Calculated properties

| compound | system | theory | remark | result |
|---|---|---|---|---|
| clean NiAl(110) | surface Ni atom (bonded to 6 Al and 4 Ni, and to Al of the adsorbate; 0.2 Å below the adsorbate-free surface's top heavy atom) beside intact adsorbed AlMe2(OiPr), adsorbate coverage of 1.08 per nm² | RPBE ΔSCF on r2SCAN+rVV10 geometries | its lab check passed, but had no case like this | EB(Ni 2p3/2) (EF = 0, calibrated to one experimental line) 852.88 eV; Ni 2p3/2 chemical shift referenced to the substrate's own Ni 2p3/2 line 0.01 eV |
| bare Pnma-NiSi(010) (shortest cell edge along b) | surface Ni atom (bonded to 4 Si, and to Cl of the adsorbate; 0.2 Å above the adsorbate-free surface's top heavy atom; one of 2 alike) beside reacted MoOCl4 (split into Cl3MoO (on Ni and Si) and Cl (on Si)), adsorbate coverage of 0.89 per nm² | RPBE ΔSCF on r2SCAN+rVV10 geometries | its lab check passed, but had no case like this; the thin slab distorts; the surface is metastable, as it has a lower form; its calibration, in a metal, may not carry over; other products may be lower | EB(Ni 2p3/2) (EF = 0, calibrated to one experimental line) 852.80 eV |